Calculated properties

compound & space group & system & theory & remark & result \\
\hline
4Hb-tantalum diselenide & - & Te atom occupying a Se lattice site (site 1 of 2), 1 in every 24 substituted & rev-vdW-DF2 & - & N(E) within ~0.4 eV of E$_F$ 0.552 states/eV per atom \\
orthorhombic Nb$_2$ZrP & Cmcm, No. 63 & - & v2-sregTM & - & N(E) within ~0.4 eV of E$_F$ 0.523 states/eV per atom \\
monoclinic W$_3$TaSe$_5$Te$_3$ & Pm, No. 6 & neutral Ta antisite on the W site (next to 3 Se and 3 Te), 24-site supercell & r²SCAN & - & N(E) within ~0.4 eV of E$_F$ 0.345 states/eV per atom \\
tetragonal CuIrMg$_4$ & P4/mmm, No. 123 & neutral Mg antisite on the Cu site, 24-site supercell & AM05 & - & N(E) within ~0.4 eV of E$_F$ 0.289 states/eV per atom \\
rhombohedral CuCo$_2$Ru & R3m, No. 160 & Mn atom occupying a Co lattice site (site 4 of 4), Mn doping level: 6.25% & r²SCAN & - & N(E) within ~0.4 eV of E$_F$ 0.893 states/eV per atom; spin polarisation of the electronic states near the Fermi level -20.84 %; net spin magnetization integrated over the cell 35.15 μB; largest on-site spin moment 3.655 μB \\
trigonal Mn$_9$SiGe$_2$ & P$\bar{3}$m1, No. 164 & - & DFT-LDA & - & N(E) within ~0.4 eV of E$_F$ 1.571 states/eV per atom; spin polarisation of the electronic states near the Fermi level 24.03 %; largest on-site spin moment 1.828 μB \\
monoclinic AgBa$_2$B$_2$O$_6$ & C2/m, No. 12 & Si atom occupying a B lattice site, 1 in every 6 substituted & HISS & doubtful: the average over energy may be far from the value at the Fermi level itself, and can even change the other way & N(E) within ~0.4 eV of E$_F$ 0.078 states/eV per atom \\
monoclinic Sn$_2$In$_2$Cu & C2/c, No. 15 & neutral Cu vacancy defect, 30-site supercell & HISS & - & N(E) within ~0.4 eV of E$_F$ 0.365 states/eV per atom \\
trigonal Bi$_2$Ti$_6$N & P$\bar{3}$m1, No. 164 & - & HSE & - & N(E) within ~0.4 eV of E$_F$ 0.657 states/eV per atom \\
C15 Cr$_2$Nb & Fd$\bar{3}$m, No. 227 & Hf atom occupying a Cr lattice site, Hf doping level: 6.25% & r²SCAN & - & N(E) within ~0.4 eV of E$_F$ 0.894 states/eV per atom \\
hexagonal Y$_5$Ge$_3$ & P6$_3$/mcm, No. 193 & Cd atom occupying a Ge lattice site, 1 in every 12 substituted & mTASK & - & N(E) within ~0.4 eV of E$_F$ 0.405 states/eV per atom \\
CaCu3O4 & Pm-3n & neutral Ca vacancy, 32-atom cell & r2SCAN+rVV10 & - & N(E) within ~0.4 eV of E$_F$ 0.399 states/eV per atom \\
monoclinic SnAl$_7$Ag$_8$ & C2/m, No. 12 & near pair & r²SCAN & - & N(E) within ~0.4 eV of E$_F$ 0.277 states/eV per atom \\
orthorhombic Pt$_2$HfScLa & F222, No. 22 & - & HSE & - & N(E) within ~0.4 eV of E$_F$ 0.728 states/eV per atom; Voigt–Reuss–Hill shear modulus 27.94 GPa; VRH-averaged elastic modulus E 77.42 GPa; VRH Poisson's ratio 0.386; v$_L$ (polycrystal) 3.711 km/s; polycrystalline transverse sound velocity 1.601 km/s \\
Mn2Co4AlGe & R-3m & Mo substituting for Mn, 1 in 8 & r²SCAN & - & N(E) within ~0.4 eV of E$_F$ 0.419 states/eV per atom; spin polarisation of the electronic states near the Fermi level 51.32 %; net spin magnetization integrated over the cell 35.11 μB; largest on-site spin moment 3.197 μB \\
A15 AuTi$_3$ & - & Ru atom occupying a Ti lattice site, 1 in every 24 substituted & r2SCAN+rVV10 & - & N(E) within ~0.4 eV of E$_F$ 0.896 states/eV per atom \\
Mg2TaPd9 & P4/mmm & - & GGA-PBEsol & - & N(E) within ~0.4 eV of E$_F$ 0.709 states/eV per atom \\
orthorhombic GaRu$_2$La$_5$ & Fmmm, No. 69 & Ca atom occupying a La lattice site (site 1 of 3), 1 in every 20 substituted & HSE & - & N(E) within ~0.4 eV of E$_F$ 0.706 states/eV per atom \\
Ca3Pt8In & Cm & - & HSEsol & - & N(E) within ~0.4 eV of E$_F$ 0.363 states/eV per atom \\
hexagonal Co$_3$Ti$_2$Si & P6$_3$/mmc, No. 194 & Mn atom occupying a Ti lattice site, 1 in every 12 substituted & r²SCAN & - & N(E) within ~0.4 eV of E$_F$ 0.947 states/eV per atom; spin polarisation of the electronic states near the Fermi level -23.90 %; net spin magnetization integrated over the cell 7.322 μB; largest on-site spin moment 3.686 μB \\
Sc7CBr12 & R3 & S substituting for Br (site 3 of 4), 1 in 24 & r²SCAN & - & N(E) within ~0.4 eV of E$_F$ 0.412 states/eV per atom \\
triclinic Sn$_{13}$Fe$_2$ & P$\bar{1}$, No. 2 & - & HSE & - & N(E) within ~0.4 eV of E$_F$ 0.350 states/eV per atom \\
Sc3HfC2S2 & P3m1 & neutral Hf-on-S antisite (next to 3 Hf and 3 Sc), 32-atom cell & r²SCAN & - & N(E) within ~0.4 eV of E$_F$ 0.280 states/eV per atom \\
L12 Ru$_3$Nb & Pm$\bar{3}$m, No. 221 & - & optB88-vdW & - & N(E) within ~0.4 eV of E$_F$ 1.110 states/eV per atom \\